Calculated properties

## InAlPSb in Pmmm, no. 47
DFT (PBEsol) results
formation energy: 0.26 eV atom⁻¹

## Ta2P in Pnma, no. 62
HSE06 hybrid DFT results
remark: doubtful: it includes the strain energy of another functional's geometry
formation energy: -0.80 eV atom⁻¹